First-principles data

At the PBEsol level, BaSeBr (space group Immm) shows a cell volume per atom of 35.1 A^3/atom.
At the r²SCAN+rVV10 level, ScRhNiCd (space group F-43m) shows a cell volume per atom of 15.5 A^3/atom.
According to LDA, LaAlSeS (space group Pm) (-0.8% biaxial strain in the (001) plane) has a cell volume per atom of 22.3 A^3/atom.
At the PET-MAD-S 1.6 (machine-learned potential) level, Zr2ZnAl (space group I4/mmm) shows a cell volume per atom of 18.7 A^3/atom.
At the PBEsol level, InCu2Bi (space group Pmmn) shows a ΔEf of 0.06 eV/atom.
At the r²SCAN level, Mg3Cd2O5 (space group R-3m) (on the lattice of Mg3Zn2O5) shows a computed bandgap energy of 3.01 eV.
According to LDA, Ag2LaAs2 (space group P-3m1) has a ΔEf of -0.57 eV/atom.
At the SCAN+rVV10 level, CrIr3 (space group Pm-3m) shows a cell volume per atom of 13.1 A^3/atom.
According to r²SCAN, Mg2Zn2S3Te (space group P3m1) has a unit cell dimension a of 4.028 Å, a lattice parameter c of 13.32 Å, a crystal density of 3.577 g/cm^3 and a mean NN distance of 2.433 Å.
At the MACE-MPA-0 (machine-learned potential) level, GdGaO3 (space group R3c) shows a ΘD (elastic) of 404.0 K.
At the HSE06 level, HfZrPtSe6 (space group Cm) shows a computed bandgap energy of 1.25 eV.
According to LDA, SrPtSeO6 (space group P312) has a directional harmonic mean hole mass ⟨1/mh*⟩⁻¹ of 3.637 m_e.
According to PBEsol+DMFT, Ta2NbW3 (space group Cmmm) has a largest local d moment surviving at long times in the paramagnet of 0.061 Bohr magnetons, a largest instantaneous d-electron local moment of 1.711 Bohr magnetons and a quasiparticle mass enhancement factor m*/mb of 1.016.
At the r²SCAN+D3(BJ)-ATM level, LaPtZnAl2 (space group I4mm) shows a cell volume per atom of 19.6 A^3/atom.
According to MACE-MPA-0 (machine-learned potential), Zr2NbCo2 (space group Immm) (+3.6% biaxial strain in the (001) plane, other dimensions held) (remark: without LO-TO splitting) has a maximum zone-center phonon frequency (no LO-TO splitting) of 193 cm^-1.
At the HSE06 level, Ga2AlP2As (space group I-4m2) (at 1 GPa) shows a computed direct gap Eg,dir of 2.300 eV.